Computed values

Fe3Ni2 (space group P-3m1, trigonal)
functional: LDA
remark: doubtful: it includes the strain energy of another functional's geometry
formation energy: 0.59 eV per atom

InAu2Sb (space group P4/mmm)
functional: optB88-vdW
density of states within about 0.2 eV of the Fermi level: 0.418 states/eV per atom
mean Fermi velocity: 10.32 10⁵ m/s